crystal & space group & case & theory & remark & result \\
\hline
pyrochlore Ru2Lu2O7 & - & - & r2SCAN & - & nearest neighbours (Ru–O) 1.99 Å; nearest neighbours (Lu–O) 2.18 Å \\
Y0.75La0.25B6 & Pm-3m & random substitutional alloy & r2SCAN & - & mixing energy 1.2 meV/atom; interaction parameter 0.045 eV per shared site; density 3.99 g/cm³; volume above Vegard's law 0.0 % \\
Ta & Im-3m & Ag migration by the vacancy mechanism, bcc, on Ta's site, paired with a vacancy of Ta & r2SCAN & - & migration barrier (in all three dimensions) 1.12 eV; top of the highest hop in which the guest moves 1.12 eV; activation energy of diffusion 3.93 eV; vacancy formation energy 3.05 eV; solute-vacancy binding energy (positive if they attract) 0.24 eV \\
Cu2Mg0.75Mn0.25SiSe4 & Pmn2_1 & random substitutional alloy & r2SCAN & - & mean sizes of spin moments in atomic spheres (Mn) 4.28 μB \\
c-BN & - & nearest-neighbor Si_B–S_N pair & HSE06 & - & binding energy (positive if they attract) (S_N(+1) + Si_B(+1) → S_N–Si_B(+2)) -2.12 eV; binding energy (positive if they attract) (S_N(+1) + Si_B(0) → S_N–Si_B(+1)) -0.59 eV; binding energy (positive if they attract) (S_N(+1) + Si_B(-1) → S_N–Si_B(0)) 0.44 eV \\
ilmenite-type SnMgO3 & R-3 & H_i center & HSE06 & - & transition level above valence band (+1/0) 4.47 eV; transition level below conduction band (+1/0) 0.04 eV \\
ZnGaInO4 & P2/m & nearest-neighbor W_In–Li_Zn pair, an ordered alloy & PBE0 & - & binding energy (positive if they attract) (Li_Zn(-1) + W_In(+2) → Li_Zn–W_In(+1)) 0.75 eV; binding energy (positive if they attract) (Li_Zn(-1) + W_In(+1) → Li_Zn–W_In(0)) 0.37 eV \\
MnLaTeO6 & C2/c & (011)-oriented surface, terminated by 2 O, with 2 O and MnTe beneath, from the bulk band edges & r²SCAN+U & - & ionization energy 5.9 eV \\
Ga2CaS4 & Fddd & Mg_Ga center, site 32h at 0.09 0.3 0.25 & r²SCAN with HSE06 band edges & further charges may be stable & emission width at 300 K (electron capture at charge 0) 0.45 eV \\
γ-Ni31Si12 & - & (0001)-oriented surface, terminated by 3 Ni, with Ni beneath and, on the other side, terminated by 3 Ni, with Si beneath & r2SCAN & - & mean surface energy 2.11 J/m²; mean tensile surface stress averaged over directions 1.4 N/m \\
CuSrSbOSe2 & P2_1/m & (10-1)-oriented surface, Cu-terminated, with Se beneath, from the bulk band edges & HSE06 & - & electron affinity 3.2 eV \\
Bi12SiO20 & I23 & P_Si center, in the growth that favours it most & r²SCAN with HSE06 band edges & - & formation energy with Fermi level in mid gap -0.96 eV \\
Mn2Cl3F & C2/m & - & r²SCAN+U+rVV10 & - & nearest neighbours (Mn–F) 2.12 Å; nearest neighbours (Mn–Cl) 2.49 Å \\
Y3CuSnS7 & P63 & (10-10) surface, ending in half a plane of Cu over S, from the bulk band edges & r2SCAN & - & ionization energy 6.0 eV \\
NaS2 & I-42d & (110) surface, ending in S over 2 S, from the bulk band edges & HSE06 & - & ionization energy 6.5 eV \\
Ca2Sn & Pnma & interstitial Ca, in the growth that favours it most & r²SCAN with HSE06 band edges & further charges may be stable & formation energy with Fermi level in mid gap 2.10 eV \\
Zn4Se3S & P-43m & S migration by the interstitial mechanism, path: the easiest & HSE06 on a learned potential's paths & - & migration barrier 0.56 eV \\
CuGaAl4Se8 & P-42m & (103) surface, ending in 2 Se over 2 Al & r2SCAN & - & filled surface states above valence top 0.33 eV; empty surface states below conduction bottom 0.20 eV; tensile surface stress averaged over directions 0.4 N/m \\
L12 Fe3Al & Pm-3m & (111) surface, ending in Fe3Al over Fe3Al & r2SCAN & - & outer atoms move out from slab middle (Al) 0.23 Å; outer atoms move out from slab middle (Fe) -0.07 Å \\
TaPtBaO6 & P312 & (11-22)-oriented surface, terminated by half a plane of O, with O, half a plane of O and BaPtTa beneath & r2SCAN & - & surface energy 0.8 J/m2 \\
Sc0.5Mg0.5Se & Fm-3m & random alloy & r2SCAN & - & mixing energy 42.2 meV/atom; interaction parameter 0.337 eV per shared site; density 4.60 g/cm³; volume above Vegard's law 0.3 % \\
(NH4)2PaF7 & P21/c & (001) surface, ending in half a plane of H over H & r²SCAN+rVV10 & - & empty surface states below conduction bottom 0.10 eV; tensile surface stress averaged over directions 0.2 N/m \\
Ba2IrO5 & Pnma & (001) surface, ending in Ba over O & r2SCAN & - & surface energy 0.5 J/m2 \\
GaRuSc & Imma & (110)-oriented surface, Sc-terminated, with RuGa beneath & r2SCAN & - & work function 3.4 eV \\
monoclinic HfO2 & - & nearest-neighbor Sc_Hf–N_O pair & HSE06 & N_O–Sc_Hf(+4) has rearranged away from the named sites; N_O–Sc_Hf(+3) has rearranged away from the named sites & transition level above valence band (+4/+3) 0.95 eV; transition level below conduction band (+4/+3) 4.74 eV \\
Zn3PtCa3 & C2/m & (100)-oriented surface, Ca-terminated, with Zn beneath & r2SCAN & - & surface energy 0.8 J/m2 \\
Mg2V2O7 & P-1 & (001) surface, ending in O over O, Mg and V & r2SCAN & - & calculated gap at face 2.97 eV \\
ZnTiS3O12 & R3c & (11-20)-oriented surface, terminated by 3 O, with O, S and S2O3 beneath, from the bulk band edges & r2SCAN & - & ionization energy 9.8 eV \\
Ag2YSi2 & I4/mmm & (112)-oriented surface, Si-terminated, with YAg2 beneath & r2SCAN & - & tensile surface stress averaged over directions 1.5 N/m \\
Nb4Sr3O12 & Im-3 & (211)-oriented surface, terminated by 2 O (out of 3 O), with SrNb2O2 beneath & r2SCAN & - & work function 4.0 eV \\
Cu6SnWSe8 & F-43m & Sn vacancy & r²SCAN with HSE06 band edges & - & emission width at 300 K (hole capture at charge +1) 0.22 eV \\
TlUOBr4 & C2/m & - & r²SCAN+rVV10 & - & exfoliation energy 13.6 meV/Å²; exfoliation energy 63 meV/atom; layer ionisation energy 6.96 eV \\